interstitial N at the Σ5 (310)[001] symmetric tilt grain boundary in fcc Cu (one N atom per 0.20 nm² of boundary, pulled along its normal at 0 K with the lateral lattice held, 40-site bicrystal 3.6 Å across at its narrowest with boundaries 12 Å apart, strain counted from the clean bicrystal's length) was studied in r2SCAN (remark: not fully relaxed), where its maximum void radius (center to nearest nucleus) at 18% strain equals 2.5 angstrom and its maximum relative lateral slip of neighbor atoms at 18% strain equals 0.9 angstrom. Within r2SCAN, the Σ3 [1-10] symmetric tilt boundary on (111) planes in RhAl with the CsCl structure (pulled along its normal at 0 K with the lateral lattice held, 28-site bicrystal 4.2 Å across at its narrowest with boundaries 12 Å apart, 450 eV cutoff, strain counted from the clean bicrystal's length) (remark: not fully relaxed) is found to have a maximum void radius (center to nearest nucleus) at 18% strain of 3.1 angstrom and a maximum relative lateral slip of neighbor atoms at 18% strain of 2.2 angstrom.